First-principles data

Calculations on Ga2AgMg3Y3 (space group P-62m) with r2SCAN yield a wavelength of the reflectance dip of 620 nm and a R at the reflectance dip of 56 %. Calculations on Gd2SiO7C (space group P-1) with r2SCAN yield a band gap pressure coefficient of 58.8 meV/GPa, a calculated slope of Eg versus the natural logarithm of volume of -6.90 eV, a calculated dE_g^dir/d ln V of -6.90 eV, a slope of ln(magnetic moment) vs. ln(volume) of 0.01 and a bulk modulus (K) of 117 GPa. With r2SCAN+rVV10, we obtain for C12H10Cl2N2S2 (space group P2_1/c) an energy separation between the two highest valence bands of 0.00 eV. Calculations on SrCd4O5 (space group I4/m) with r2SCAN yield a nearest-neighbour bond length d(Cd–O) of 2.27 Å and a nearest-neighbour bond length d(Sr–O) of 2.43 Å. With r2SCAN+U, we obtain for MoZrSr2O6 (space group P2_1/c) an atomic volume of 13.4 A^3/atom. Calculations on RaK2F4 (space group I4_1/amd) with r2SCAN yield a conduction-band effective mass of 0.53 mₑ. With r2SCAN, we obtain for Y2Sc4In3C3 (space group C2/c) an Y 4d orbital occupancy per atom of 1.9, a Sc 3d orbital occupancy per atom of 1.7, an In 5s orbital occupancy per atom of 1.2, an EF-referenced center of mass of the occupied In 5s partial DOS of -5.32 eV, an In 5p orbital occupancy per atom of 2.4 and a C 2p orbital occupancy per atom of 3.5. Calculations on C14H12N2O5S (space group P21) with r2SCAN+rVV10 yield a formation enthalpy of -0.20 eV per atom. Calculations on ScYLa2Sb4 (space group P2/m) with r2SCAN+rVV10 yield a mean Bader atomic volume of lanthanum of 23.9 Å^3, a mean Bader atomic volume of yttrium of 16.9 Å^3, a mean Bader atomic volume of scandium of 13.1 Å^3 and a mean Bader atomic volume of antimony of 42.5 Å^3. Measurements on SrBi2Ta2O9 (Cmc21) find a band gap of 3.94 eV (photoconductivity). With HSE06, we obtain for SBT (SrBi2Ta2O9) (space group I4/mmm) a calculated direct gap Eg^dir of 4.12 eV, a calculated Eg (with SOC) of 3.16 eV and a calculated smallest direct gap including spin–orbit coupling (SOC) of 3.56 eV. Calculations on Cu2NaRbI4 (space group I222) with r2SCAN+rVV10 shifted to the HSE06 gap yield a n (E ∥ a, λ = 589 nm) of 2.01, a refractive index along the b axis at 589 nm of 1.97 and an index of refraction along c at a wavelength of 589 nm of 1.96. Calculations on Zn4Ag2Y (space group I4/mmm) with r2SCAN yield a ratio of absorption cross-section to particle volume for a small sphere suspended in water at wavelengths of 400 to 700 nm of 15 μm²/μm³ and a ratio of absorption cross-section to particle volume for a small sphere suspended in water at wavelengths of 700 to 1350 nm of 5.0 μm²/μm³.